Simulation summary

We ran harmonic phonons (r2SCAN, with PBEsol+U's Born charges) on UNbO5 (Pbcm) (element: O) and found that its softest optical mode frequency at the Γ point (r2SCAN, negative for an unstable mode) is 50 cm⁻¹, its r2SCAN maximum zone-center phonon frequency without the nonanalytic correction is 858 cm⁻¹, its lowest r2SCAN phonon frequency at zone-boundary points q = G/2 (negative if imaginary) is 29 cm⁻¹, its softest unstable phonon frequency calculated with the r2SCAN functional (negative, or 0 if there is none) is 0 cm⁻¹, its ω_max (r2SCAN) is 961 cm⁻¹ and its mode-averaged phonon frequency ω_avg from the r2SCAN meta-GGA is 335 cm⁻¹.